First-principles data

- amorphous InGaZnO$_{4}$ (a-InGaZnO$_{4}$), O atom (bonded to 2 In and 1 Zn at 1.93 to 2.12 Å), quenched sample no. 2, free of defects: r2SCAN with semicore states (remark: such values missed their lab check; a learned potential made the glass) C_Q (e²qQ/h) of ¹⁷O 5.15 MHz